DFT results

crystal & symmetry & system & method & formation energy with respect to competing phases (LDA) [meV/atom] \\
\hline
Y3InN & Pm-3m & compare: mixture & LDA against the same mixture relaxed again & -135 \\
NdFe6Ga6 & Immm, #71 & compare: mixture & LDA against the same mixture relaxed again & -30 \\
monoclinic LiCa$_{2}$Si$_{2}$ & #12 & compare: mixture & LDA against the same mixture relaxed again & 34 \\
Th2TcAl3 & P63/mmc & compare: mixture & LDA against the same mixture relaxed again & -33 \\
Ti3ZnN & Cmcm & compare: mixture & LDA against the same mixture relaxed again & -29 \\
tetragonal CaAg$_{2}$Ge$_{2}$ & #139 & compare: mixture & LDA against the same mixture relaxed again & -38 \\
Fe3B2 & P4/mbm & compare: mixture & LDA against the same mixture relaxed again & 73 \\
tetragonal Hf$_{5}$TaOs$_{4}$ & #123 & compare: mixture & LDA against the same mixture relaxed again & 25 \\
cubic antiperovskite K$_{3}$OBr & - & compare: mixture & LDA against the same mixture relaxed again & 6 \\
rhombohedral Ni$_{3}$In$_{2}$Se$_{2}$ & #166 & compare: mixture & LDA against the same mixture relaxed again & -94 \\
hexagonal YRh$_{5}$ & #191 & compare: mixture & LDA against the same mixture relaxed again & 107 \\
hexagonal Sc$_{2}$Ni$_{12}$P$_{7}$ & #174 & compare: mixture & LDA against the same mixture & -41 \\